single Co adatom on the Cu(100) surface whose outermost layer is one-quarter Sb | DFT-PBEsol (remark: the same calculation in r2SCAN+rVV10 missed its lab check on metal adatoms; the adatom is metastable, as it's lower once it enters or rearranges the surface; the added element's arrangement is assumed) | Ead, free-atom reference (negative for exothermic adsorption) -3.326 eV